BiGdSb₄ (P2₁/m, no. 11) by r²SCAN → net moment 0.00 μB/atom
tetragonal strontium molybdate(VI) by r2SCAN+rVV10 → net moment 0.00 μB/atom